Simulation summary

- BN (F-43m), Si on B's site next to a vacancy of B, charge +1, spin 3/2, about Cs symmetry, nucleus: N with 3 B at 1.52 to 1.53 Å, 2.85 Å from the atom with the most spin, mean of 2 alike: r2SCAN on HSE06 geometries (remark: in a test radical the isotropic part was over 25% off the all-electron value) isotropic ¹⁴N hfcc 20.9 MHz, ¹⁴N anisotropic hyperfine constant b (A∥ = a + 2b) 11.8 MHz
- wurtzite AlN, Sc–N complex (Sc(Al)–N(i)), charge +2, spin 1/2, about Cs symmetry, nucleus: N with 1 N at 1.18 Å, 1 Al at 1.93 Å and 1 Sc at 2.34 Å, part of the defect and with the most spin, mean of 2 alike: PBEsol on HSE06 geometries isotropic ¹⁴N hfcc 9.62 MHz, ¹⁴N anisotropic hyperfine constant b (A∥ = a + 2b) 19.9 MHz, e²Qq/h (¹⁴N) 4.26 MHz, site spin magnetisation (Voronoi-cell integration) 0.368 electrons